1. ordered Zr<sub>0.75</sub>Ti<sub>0.25</sub>As [P3m1, trigonal]: hybrid DFT (HSE06) density of states within about 0.2 eV of the Fermi level 0.277 states/eV per atom
2. AgCu2GaS4 [Pmn21]: SevenNet-0 (machine-learned potential) lowest optical phonon at the zone centre (negative if imaginary) 40.65 cm⁻¹
3. Ag2CuInS4 [I-4], (100) surface, 14.0 Å film: r2SCAN+D3(BJ)-ATM (remark: doubtful: it includes the strain energy of another functional's geometry) surface energy 0.56 J/m²
4. (11-20)-oriented Ge<sub>5</sub>S<sub>2</sub>Se<sub>2</sub>Te surface [R3m, rhombohedral], 5.9 Å film: hybrid DFT (HSE06) electron affinity 4.07 eV
5. sodium titanium oxide Na<sub>2</sub>TiO<sub>3</sub> [C2/c, monoclinic], (001) surface, 7.5 Å film: DFT (r2SCAN) electron affinity 1.40 eV
6. CaYPt2 [Fm-3m], (110) surface, 12.1 Å film: hybrid DFT (HSE06) work function 3.02 eV
7. Co3Cu2Al8 [Cmmm], (110) surface, 19.6 Å film: v2-sregTM work function 4.30 eV
8. Y<sub>3</sub>AsS<sub>2</sub> [Immm, orthorhombic], S<sub>i</sub>[0] center, 30-atom cell: DFT (r2SCAN) density of states within about 0.4 eV of the Fermi level 0.311 states/eV per atom
9. W<sub>7</sub>Co<sub>6</sub> intermetallic [R-3m, rhombohedral], (10-11) surface, 12.2 Å film: vdW-DF3-opt1 density of states within about 0.2 eV of the Fermi level 1.048 states/eV per atom
10. (100)-oriented ordered Sb<sub>2</sub>Se<sub>0.5</sub>Te<sub>2.5</sub> surface [Imm2, orthorhombic], 8.7 Å film: WC density of states within about 0.2 eV of the Fermi level 0.378 states/eV per atom
11. platinum gallium sulfide PtGaS [P2<sub>1</sub>, monoclinic]: DFT (LDA) calculated smallest direct gap 0.276 eV
12. Sn2SSe3 [Cm], sheet, 1 layer: TASK calculated band gap 1.62 eV
13. SnGeBi<sub>2</sub>Te<sub>5</sub> [R3m, rhombohedral], Cl<sub>Te</sub> center (next to 6 Bi), 1 in 20: rVV10 substitution energy -0.74 eV
14. scandium aluminum niobium oxide Sc<sub>2</sub>AlNbO<sub>7</sub> [Cm, monoclinic], Vac<sub>O</sub>[0] center (site 2 of 5), 33-atom cell, from the pure elements: r2SCAN+D3(BJ)-ATM formation energy 6.75 eV
15. strontium zirconium oxide Sr<sub>4</sub>Zr<sub>4</sub>O<sub>11</sub> [P1, triclinic], Y<sub>Zr</sub> center (site 4 of 4), 1 in 8: hybrid DFT (HSE06) (remark: doubtful: a hybrid seldom loses a moment, so this one has probably kept a false state from its start) calculated widest gap near the Fermi level 3.116 eV, calculated gap between filled and empty levels 0.000 eV, net spin moment of the cell 0.000 μB, largest spin moment on one atom 0.000 μB
16. FeRhPd intermetallic [P4/nmm, tetragonal]: DFT-PBEsol bulk modulus 210 GPa